First-principles data

With r2SCAN, we obtain for a RuAl bicrystal (CsCl structure type) with Al atoms replaced by Si at its Σ9 (221)[1-10] symmetric tilt boundary (1.25 solute atoms per nm²) (remark: not checked against measurements) an E_seg at the most stable site vs. the same site type in bulk RuAl (negative if bound) of -0.32 eV.